Calculated properties

wurtsalt ZnZrN2 (space group P3m1), at 300 K
functional: r²SCAN
median mean free path of heat-carrying phonons: 21 nm
median group velocity of heat-carrying phonons: 3.4 km/s
median relaxation time τ of the heat carriers: 4.6 ps

Mn4Sr7O15 (space group P2_1/c), absolute temperature 600 K
functional: r²SCAN+U
median mean free path of heat-carrying phonons: 6.6 nm
median group velocity of heat-carrying phonons: 2.9 km/s
median relaxation time τ of the heat carriers: 2.3 ps

monoclinic bismuth manganite (space group C2/c), absolute temperature 600 K
functional: r²SCAN+U
median mean free path of heat-carrying phonons: 8.1 nm
median group velocity of heat-carrying phonons: 2.1 km/s
median relaxation time τ of the heat carriers: 3.7 ps

Ta2Sr3O8 (space group C2/c), absolute temperature 300 K
functional: r²SCAN
median mean free path of heat-carrying phonons: 58 nm
median group velocity of heat-carrying phonons: 2.6 km/s
median relaxation time τ of the heat carriers: 17 ps

Os3Ba5O15Cl (space group P6_3cm), absolute temperature 300 K
functional: r²SCAN
median mean free path of heat-carrying phonons: 14 nm
median group velocity of heat-carrying phonons: 1.8 km/s
median relaxation time τ of the heat carriers: 7.7 ps

PtPdS2 (space group Pmna), absolute temperature 300 K
functional: r²SCAN
median mean free path of heat-carrying phonons: 160 nm
median group velocity of heat-carrying phonons: 2.5 km/s
median relaxation time τ of the heat carriers: 57 ps

paraelectric SbSI (space group Pnma), at 300 K
functional: r²SCAN+rVV10
median mean free path of heat-carrying phonons: 12 nm
median group velocity of heat-carrying phonons: 1.5 km/s
median relaxation time τ of the heat carriers: 8.2 ps

Li2O (lithium oxide) (space group P4_2/mnm), absolute temperature 600 K
functional: r²SCAN
median mean free path of heat-carrying phonons: 4.5 nm
median group velocity of heat-carrying phonons: 5.3 km/s
median relaxation time τ of the heat carriers: 0.81 ps

ZnNdCsTe3 (space group Cmcm), absolute temperature 300 K
functional: r²SCAN+rVV10
median mean free path of heat-carrying phonons: 12 nm
median group velocity of heat-carrying phonons: 1.3 km/s
median relaxation time τ of the heat carriers: 9.6 ps

Sm3(BO3)S3 (space group P-1), at 300 K
functional: r²SCAN
median mean free path of heat-carrying phonons: 45 nm
median group velocity of heat-carrying phonons: 2.7 km/s
median relaxation time τ of the heat carriers: 15 ps

Nb2Ni4O9 (space group Pbcn), absolute temperature 600 K
functional: r²SCAN+U
median mean free path of heat-carrying phonons: 16 nm
median group velocity of heat-carrying phonons: 3.3 km/s
median relaxation time τ of the heat carriers: 4.7 ps

Cu3Sn (space group Cmcm), at 300 K
functional: r²SCAN
median mean free path of heat-carrying phonons: 6.4 nm
median group velocity of heat-carrying phonons: 1.8 km/s
median relaxation time τ of the heat carriers: 2.6 ps

double perovskite strontium yttrium tantalate, absolute temperature 600 K
functional: r²SCAN
median mean free path of heat-carrying phonons: 11 nm
median group velocity of heat-carrying phonons: 2.8 km/s
median relaxation time τ of the heat carriers: 3.4 ps

Er2S3 (erbium(III) sulfide) (space group Pnma), absolute temperature 300 K
functional: r²SCAN
median mean free path of heat-carrying phonons: 25 nm
median group velocity of heat-carrying phonons: 2.2 km/s
median relaxation time τ of the heat carriers: 11 ps

W3MoS8 (space group P-6m2), at 600 K
functional: r²SCAN+rVV10
median mean free path of heat-carrying phonons: 170 nm
median group velocity of heat-carrying phonons: 3.0 km/s
median relaxation time τ of the heat carriers: 35 ps

Ca3Ni3PdO8 (space group R-3m), at 600 K
functional: r²SCAN+U
median mean free path of heat-carrying phonons: 23 nm
median group velocity of heat-carrying phonons: 3.6 km/s
median relaxation time τ of the heat carriers: 6.3 ps

double perovskite WMnCa2O6, absolute temperature 600 K
functional: r²SCAN+U
median mean free path of heat-carrying phonons: 11 nm
median group velocity of heat-carrying phonons: 3.0 km/s
median relaxation time τ of the heat carriers: 2.9 ps

BaAl2Si2O8 (barium aluminosilicate) (space group P2_1/c), absolute temperature 300 K
functional: r²SCAN
median mean free path of heat-carrying phonons: 41 nm
median group velocity of heat-carrying phonons: 2.8 km/s
median relaxation time τ of the heat carriers: 14 ps

ZrTeS2 (space group P2_1/m), absolute temperature 600 K
functional: r²SCAN+rVV10
median mean free path of heat-carrying phonons: 25 nm
median group velocity of heat-carrying phonons: 2.3 km/s
median relaxation time τ of the heat carriers: 9.4 ps

MgCo2S4 (space group Fd-3m), at 600 K
functional: r²SCAN
median mean free path of heat-carrying phonons: 47 nm
median group velocity of heat-carrying phonons: 3.5 km/s
median relaxation time τ of the heat carriers: 13 ps

BiAlCdTe (space group R3m), absolute temperature 300 K
functional: r²SCAN+rVV10
median mean free path of heat-carrying phonons: 89 nm
median group velocity of heat-carrying phonons: 1.6 km/s
median relaxation time τ of the heat carriers: 55 ps

SrCa2SbN (space group P4/mmm), at 300 K
functional: r²SCAN
median mean free path of heat-carrying phonons: 8.7 nm
median group velocity of heat-carrying phonons: 2.6 km/s
median relaxation time τ of the heat carriers: 5.1 ps

Zn2MgO3 (space group Cc), absolute temperature 600 K
functional: r²SCAN
median mean free path of heat-carrying phonons: 55 nm
median group velocity of heat-carrying phonons: 3.4 km/s
median relaxation time τ of the heat carriers: 14 ps

Sr2CrVO6 (space group Fm-3m), at 600 K
functional: r²SCAN+U
median mean free path of heat-carrying phonons: 3.6 nm
median group velocity of heat-carrying phonons: 4.1 km/s
median relaxation time τ of the heat carriers: 1.5 ps

Ni2ZrMgSb2 (space group I-42d), absolute temperature 300 K
functional: r²SCAN
median mean free path of heat-carrying phonons: 48 nm
median group velocity of heat-carrying phonons: 2.9 km/s
median relaxation time τ of the heat carriers: 14 ps

olivine-type HoNaGeO4, absolute temperature 300 K
functional: r²SCAN
median mean free path of heat-carrying phonons: 36 nm
median group velocity of heat-carrying phonons: 2.6 km/s
median relaxation time τ of the heat carriers: 13 ps

Sc4GeTe4 (space group C2/m), absolute temperature 300 K
functional: r²SCAN+rVV10
median mean free path of heat-carrying phonons: 61 nm
median group velocity of heat-carrying phonons: 2.1 km/s
median relaxation time τ of the heat carriers: 25 ps

Mg2BaSi2O7 (space group C2/c), absolute temperature 600 K
functional: r²SCAN
median mean free path of heat-carrying phonons: 6.2 nm
median group velocity of heat-carrying phonons: 2.9 km/s
median relaxation time τ of the heat carriers: 2.1 ps

NaGeSbO5 (space group C2/c), absolute temperature 300 K
functional: r²SCAN
median mean free path of heat-carrying phonons: 20 nm
median group velocity of heat-carrying phonons: 3.2 km/s
median relaxation time τ of the heat carriers: 5.6 ps

Zn2SrBaF8 (space group I-4), absolute temperature 300 K
functional: r²SCAN
median mean free path of heat-carrying phonons: 5.9 nm
median group velocity of heat-carrying phonons: 2.0 km/s
median relaxation time τ of the heat carriers: 2.7 ps

Nb2GaC MAX phase (space group P63/mmc), at 300 K
functional: r²SCAN
median mean free path of heat-carrying phonons: 38 nm
median group velocity of heat-carrying phonons: 3.2 km/s
median relaxation time τ of the heat carriers: 13 ps

B20 AlPd, absolute temperature 600 K
functional: r²SCAN
median mean free path of heat-carrying phonons: 26 nm
median group velocity of heat-carrying phonons: 2.9 km/s
median relaxation time τ of the heat carriers: 7.3 ps